Computed values

[r²SCAN with HSE06 band edges] Li3NbO4 (P2/c), Nb on Li's site, site 2e at 0 0.09 0.25, in the growth that favours it most (remark: further charges may be stable): formation energy with the Fermi level at midgap = -2.13 eV
[r²SCAN with HSE06 band edges] thortveitite-type scandium disilicate, Sc antisite on the Si site, in the growth limit that most favours this defect: formation energy with the Fermi level at midgap = 1.48 eV
[r²SCAN+rVV10 with HSE06 band edges] 2H-molybdenum disulphide, Mo-site Ti, in the growth limit that most favours this defect: formation energy with the Fermi level at midgap = 0.66 eV
[r²SCAN with HSE06 band edges] BaGeTeO6 (P312), Te on Ge's site, in the growth that favours it most (remark: further charges may be stable): formation energy with the Fermi level at midgap = 0.42 eV
[r²SCAN+rVV10 with HSE06 band edges] h-BN (P63/mmc), O on N's site, in the growth that favours it most (remark: further charges may be stable; The perfect crystal gains by a distortion that a defect or a carrier set off in another calculation, so it is probably unstable at 0 K, and these numbers are for the undistorted form): formation energy with the Fermi level at midgap = 0.89 eV
[r²SCAN with HSE06 band edges] monoclinic HfO2 (P21/c), B on Hf's site, in the growth that favours it most: formation energy with the Fermi level at midgap = 1.18 eV
[r²SCAN with HSE06 band edges] Ag2HfF6 (P-62m), Sc on Hf's site, in the growth that favours it most (remark: further charges may be stable): formation energy with the Fermi level at midgap = -0.35 eV
[r²SCAN with HSE06 band edges] orthorhombic barium hexafluorohafnate (Cmme, no. 67), Hf-site Al, in the growth limit that most favours this defect (remark: further charges may be stable): formation energy with the Fermi level at midgap = -0.05 eV
[r²SCAN with HSE06 band edges] Zn4P6N12S (I-43m), Mn on Zn's site, in equilibrium with the phases into which the crystal would decompose: formation energy with the Fermi level at midgap = 0.01 eV
[r²SCAN with HSE06 band edges] monoclinic Ca2HfZrO6 (P2_1/c, no. 14), O-site F, Wyck. 4e, frac. coords 0.35 0.04 0.25, defect's lowest-energy growth limit (remark: further charges may be stable): formation energy with the Fermi level at midgap = -0.90 eV
[r²SCAN with HSE06 band edges] monoclinic Ba5SrO6 (C2/m, no. 12), Ba-site K, 4g site at (0, 0.34, 0), under growth conditions most favorable to the defect: formation energy with the Fermi level at midgap = -0.70 eV
[r²SCAN with HSE06 band edges] monoclinic copper germanium selenide (Cc, no. 9), Cu-site vanadium, 4a position (0.01, 0.25, 0.5), optimal growth conditions for forming this defect: formation energy with the Fermi level at midgap = 1.59 eV
[r²SCAN with HSE06 band edges] tetragonal Ca2Ge7O16 (P-4b2, no. 117), Ge-site Sb, most favourable growth environment for this defect, position 8i, (x, y, z) = (0.07, 0.19, 0.49) (remark: further charges may be stable): formation energy with the Fermi level at midgap = 0.44 eV
[r²SCAN with HSE06 band edges] monoclinic Ba2ZnO3 (C2/c, no. 15), Zn-site Cr, in the growth limit that most favours this defect: formation energy with the Fermi level at midgap = 0.09 eV
[r²SCAN with HSE06 band edges] α-strontium aluminate, Al-site Ti, 2a position (0.27, 0.65, 0.2), optimal growth conditions for forming this defect: formation energy with the Fermi level at midgap = -0.61 eV
[r²SCAN with HSE06 band edges] tetragonal BaLa2ZnO5 (I4/mcm, no. 140), La antisite on the Ba site, in the growth limit that most favours this defect (remark: further charges may be stable): formation energy with the Fermi level at midgap = 0.44 eV